Calculations on Tc2H (P-3m1, No. 164) with r2SCAN yield an interband contribution to ε2 at 0.5 eV of 25, an interband contribution to ε2 at 0.75 eV of 22, an interband contribution to ε2 at 1 eV of 33, an interband contribution to ε2 at 1.25 eV of 29, an interband contribution to ε2 at 1.5 eV of 26 and an interband contribution to ε2 at 2 eV of 31.
With r2SCAN, we obtain for PdAu8Al6 (R-3, No. 148) an interband contribution to ε2 at 3 eV of 9.8 and an interband contribution to ε2 at 5 eV of 4.3.
With r2SCAN, we obtain for CaNi2Ir3 (P6/mmm, No. 191) an interband contribution to ε2 at 3 eV of 14 and an interband contribution to ε2 at 5 eV of 7.4.
With r2SCAN, we obtain for La2NiPt3As4 (P-4m2, No. 115) an interband contribution to ε2 at 0.5 eV of 46, an interband contribution to ε2 at 0.75 eV of 48, an interband contribution to ε2 at 1 eV of 32, an interband contribution to ε2 at 1.25 eV of 18, an interband contribution to ε2 at 1.5 eV of 16 and an interband contribution to ε2 at 2 eV of 15.
With r2SCAN, we obtain for Ag2Au2In (C2/m, No. 12) an interband contribution to ε2 at 3 eV of 5.5 and an interband contribution to ε2 at 5 eV of 3.7.
Calculations on BaZn2 (C2/c) with r2SCAN yield an interband contribution to ε2 at 0.5 eV of 69, an interband contribution to ε2 at 0.75 eV of 54, an interband contribution to ε2 at 1 eV of 33, an interband contribution to ε2 at 1.25 eV of 20, an interband contribution to ε2 at 1.5 eV of 14 and an interband contribution to ε2 at 2 eV of 17.
With r2SCAN, we obtain for Sc2Mg2Hf3 (Cmmm) an interband contribution to ε2 at 3 eV of 10 and an interband contribution to ε2 at 5 eV of 6.4.
With r2SCAN+rVV10, we obtain for Y5Sb4Se (I4/mmm, No. 139) an interband contribution to ε2 at 0.5 eV of 2.1, an interband contribution to ε2 at 0.75 eV of 2.7, an interband contribution to ε2 at 1 eV of 4.2, an interband contribution to ε2 at 1.25 eV of 7.8, an interband contribution to ε2 at 1.5 eV of 7.9 and an interband contribution to ε2 at 2 eV of 11.
Calculations on Ba2Mg12Ag5 (R-3m) with r2SCAN yield an interband contribution to ε2 at 0.5 eV of 131, an interband contribution to ε2 at 0.75 eV of 92, an interband contribution to ε2 at 1 eV of 43, an interband contribution to ε2 at 1.25 eV of 27, an interband contribution to ε2 at 1.5 eV of 18 and an interband contribution to ε2 at 2 eV of 16.
With r2SCAN, we obtain for Ti2CrIr2PdAl2 (P-4m2, No. 115) an interband contribution to ε2 at 0.5 eV of 46, an interband contribution to ε2 at 0.75 eV of 37, an interband contribution to ε2 at 1 eV of 26, an interband contribution to ε2 at 1.25 eV of 16, an interband contribution to ε2 at 1.5 eV of 16 and an interband contribution to ε2 at 2 eV of 21.
With r2SCAN, we obtain for Ir3AuZn4 (I4/mmm) an interband contribution to ε2 at 0.5 eV of 43, an interband contribution to ε2 at 0.75 eV of 31, an interband contribution to ε2 at 1 eV of 26, an interband contribution to ε2 at 1.25 eV of 26, an interband contribution to ε2 at 1.5 eV of 25 and an interband contribution to ε2 at 2 eV of 18.
With r2SCAN, we obtain for Mo3Al2Ge4 (C2, No. 5) an interband contribution to ε2 at 0.5 eV of 26, an interband contribution to ε2 at 0.75 eV of 12, an interband contribution to ε2 at 1 eV of 7.6, an interband contribution to ε2 at 1.25 eV of 11, an interband contribution to ε2 at 1.5 eV of 19 and an interband contribution to ε2 at 2 eV of 19.
Calculations on CaMg4Au (Pmma, No. 51) with r2SCAN yield an interband contribution to ε2 at 3 eV of 4.3 and an interband contribution to ε2 at 5 eV of 2.1.
Calculations on Nb6GaC4 (Cmcm, No. 63) with r2SCAN yield an interband contribution to ε2 at 3 eV of 17 and an interband contribution to ε2 at 5 eV of 11.
With r2SCAN, we obtain for Mg2Ag7Al2 (Imm2) an interband contribution to ε2 at 0.5 eV of 124, an interband contribution to ε2 at 0.75 eV of 40, an interband contribution to ε2 at 1 eV of 40, an interband contribution to ε2 at 1.25 eV of 33, an interband contribution to ε2 at 1.5 eV of 28 and an interband contribution to ε2 at 2 eV of 21.
Calculations on ZrAlB4 (P6/mmm, No. 191) with r2SCAN yield an interband contribution to ε2 at 0.5 eV of 11, an interband contribution to ε2 at 0.75 eV of 10, an interband contribution to ε2 at 1 eV of 12, an interband contribution to ε2 at 1.25 eV of 16, an interband contribution to ε2 at 1.5 eV of 20 and an interband contribution to ε2 at 2 eV of 12.
Calculations on MnNi4Pd (F-43m) with r2SCAN yield an interband contribution to ε2 at 0.5 eV of 81, an interband contribution to ε2 at 0.75 eV of 39, an interband contribution to ε2 at 1 eV of 33, an interband contribution to ε2 at 1.25 eV of 31, an interband contribution to ε2 at 1.5 eV of 28 and an interband contribution to ε2 at 2 eV of 23.
Calculations on CrRhPd2 (P4/mmm) with r2SCAN yield an interband contribution to ε2 at 0.5 eV of 143, an interband contribution to ε2 at 0.75 eV of 75, an interband contribution to ε2 at 1 eV of 49, an interband contribution to ε2 at 1.25 eV of 33, an interband contribution to ε2 at 1.5 eV of 27 and an interband contribution to ε2 at 2 eV of 16.
Calculations on Zr4O (Pm-3m, No. 221) with r2SCAN yield an interband contribution to ε2 at 0.5 eV of 38, an interband contribution to ε2 at 0.75 eV of 48, an interband contribution to ε2 at 1 eV of 35, an interband contribution to ε2 at 1.25 eV of 31, an interband contribution to ε2 at 1.5 eV of 30 and an interband contribution to ε2 at 2 eV of 29.
Calculations on Ag5AuZn2 (Pbam, No. 55) with r2SCAN yield an interband contribution to ε2 at 3 eV of 4.6 and an interband contribution to ε2 at 5 eV of 3.9.
With r2SCAN, we obtain for HfNbMn (I4mm) an interband contribution to ε2 at 3 eV of 25 and an interband contribution to ε2 at 5 eV of 12.
Calculations on Y2MgAg5 (I4/mmm) with r2SCAN yield an interband contribution to ε2 at 0.5 eV of 56, an interband contribution to ε2 at 0.75 eV of 56, an interband contribution to ε2 at 1 eV of 32, an interband contribution to ε2 at 1.25 eV of 19, an interband contribution to ε2 at 1.5 eV of 15 and an interband contribution to ε2 at 2 eV of 11.
Calculations on BaLa2Ni4Ga2 (C2/m) with r2SCAN yield an interband contribution to ε2 at 3 eV of 13 and an interband contribution to ε2 at 5 eV of 5.8.
With r2SCAN, we obtain for Zr6Si2P (P-62m, No. 189) an interband contribution to ε2 at 3 eV of 14 and an interband contribution to ε2 at 5 eV of 9.4.
Calculations on Ir2In2Ga (Ibam) with r2SCAN yield an interband contribution to ε2 at 3 eV of 9.9 and an interband contribution to ε2 at 5 eV of 12.
Calculations on Ti2Fe3Ge2 (R3m, No. 160) with r2SCAN yield an interband contribution to ε2 at 3 eV of 20 and an interband contribution to ε2 at 5 eV of 11.
With r2SCAN, we obtain for A15 V3Au (Pm-3n, No. 223) an interband contribution to ε2 at 0.5 eV of 69, an interband contribution to ε2 at 0.75 eV of 60, an interband contribution to ε2 at 1 eV of 45, an interband contribution to ε2 at 1.25 eV of 44, an interband contribution to ε2 at 1.5 eV of 42 and an interband contribution to ε2 at 2 eV of 32.
With r2SCAN, we obtain for Mg2InSn (P4/mmm) an interband contribution to ε2 at 0.5 eV of 22, an interband contribution to ε2 at 0.75 eV of 16, an interband contribution to ε2 at 1 eV of 50, an interband contribution to ε2 at 1.25 eV of 20, an interband contribution to ε2 at 1.5 eV of 13 and an interband contribution to ε2 at 2 eV of 23.
With r2SCAN, we obtain for Ta6GaSb (Pm-3, No. 200) an interband contribution to ε2 at 3 eV of 18 and an interband contribution to ε2 at 5 eV of 13.
With r2SCAN+rVV10, we obtain for ordered TiTe1.5Se0.5 (Pm, No. 6) an interband contribution to ε2 at 0.5 eV of 9.0, an interband contribution to ε2 at 0.75 eV of 27, an interband contribution to ε2 at 1 eV of 26, an interband contribution to ε2 at 1.25 eV of 26, an interband contribution to ε2 at 1.5 eV of 13 and an interband contribution to ε2 at 2 eV of 7.3.
Calculations on BiMg2IrO8 (Cmmm, No. 65) with r2SCAN yield an interband contribution to ε2 at 0.5 eV of 1.5, an interband contribution to ε2 at 0.75 eV of 5.7, an interband contribution to ε2 at 1 eV of 4.9, an interband contribution to ε2 at 1.25 eV of 7.6, an interband contribution to ε2 at 1.5 eV of 8.7 and an interband contribution to ε2 at 2 eV of 14.
Calculations on K3Na2AlF9 (P-3m1) with r2SCAN yield an interband contribution to ε2 at 3 eV of 0.01 and an interband contribution to ε2 at 5 eV of 0.00.